## amorphous GeS2, one CH4 molecule, at one cell's bottleneck, centred 2.28 Å from the nearest atom of the undisturbed glass, closest contact H to S 2.67 Å, at the transition state
r2SCAN+rVV10 results
remark: a learned potential made the glass; what the saddle joins is unconfirmed; the barrier is only a lower bound for its path; one of the path's saddles is unconfirmed, so the barrier may be too low
13th highest harmonic frequency of the guest (host atoms fixed): 220 1/cm
14th highest harmonic frequency of the guest (host atoms fixed): 150 1/cm

## amorphous-phase HfAl2O5, one Ar atom, static, min.-energy site, 1 cell, d(center–nearest atom) = 2.27 Å in pristine glass, min. contact d(Ar···O) = 2.67 Å
r2SCAN+rVV10 results
remark: a learned potential made the glass
highest harmonic vibrational wavenumber of the guest in the rigid glass: 210 1/cm
rigid-host harmonic frequency ω of guest mode 2 (in descending order of frequency): 190 1/cm
guest harm. vib. freq. (3rd highest, glass fixed): 100 1/cm